Computed values

formula  space group  case  method  conduction band minimum below the vacuum level [eV]
SiSn  P4322  (001) surface, 7.4 Å film, hydrogen-capped  DFT (PBEsol)  3.7
K2CuCoH6  -  (11-20)-oriented film, about 11 Å thick (on the ordered crystal's own axes), with Br for the outermost H  DFT (PBEsol)  5.0
In2AlPAs2  I-4m2  (100) surface, 8.3 Å film  DFT-LDA  4.2
Li2CaBr4  C2/m, #12  (110) face, 12.1 Å film  PBEsol+D3(BJ)  2.4